Simulation summary

AlH(CH3)2* → AlH(CH3)* + CH3* on the Al/Ir-terminated IrAl(110) surface with 3.9 preadsorbed Al atoms/nm², simulation cell of 1.02 nm² in the surface plane / harmonic transition-state theory on r2SCAN+rVV10//rev-vdW-DF2 (remark: the same calculation in rev-vdW-DF2 missed its lab check on clean surfaces' barriers; the saddle is mainly another motion than the bond's breaking) / reactive sticking coefficient at 300 °C (log10) 0.0
conversion of adsorbed dicarbonyl(cyclopentadienyl)ethylruthenium to Ru(CH3CH)Cp(CO)2* + H* on Ru(0001) precovered by 7.5 CO per nm², simulation cell of 1.59 nm² in the surface plane / harmonic transition-state theory on RPBE//rev-vdW-DF2 (remark: may be too fast, as any rise to the separated fragments isn't counted) / common logarithm of the reaction probability per surface collision from the gas phase at 300 °C, layer blocking not included -24.8